Task: estimate the r²SCAN result for Cu2ZnGeTe4 (I-42m) (+2.25% shear strain between [001] and [100]).
Answer: strain energy Es 1.545 meV/atom and shear stress 0.802 GPa